Calculated properties

With RPBE, we obtain for a Ge dangling bond (backed by three O) near the interface of GeO2 on Ge(001) (3.7 Å into the amorphous GeO2 from interface 2, total charge 0, reaction: Ge• + H2 → Ge-H + H) (remark: one path at one site in one model; not checked against measurements) a barrier for the forward reaction of 1.56 eV, a barrier height for the reverse reaction of 0.18 eV and a reaction energy ΔEr (EFS − EIS) of 1.37 eV.
With HSE06, we obtain for an O vacancy near the SiO2/strained-Si0.5Ge0.5(001) interface, strain set by Si (0.9 Å into the Si0.5Ge0.5 from interface 1, total charge +1, reaction: Si-H-Si → Si-Si + H on a nearby anion) (remark: one path at one site in one model; not checked against measurements) a barrier for the forward reaction of 1.79 eV, a barrier height for the reverse reaction of 1.01 eV and a reaction energy ΔEr (EFS − EIS) of 0.78 eV.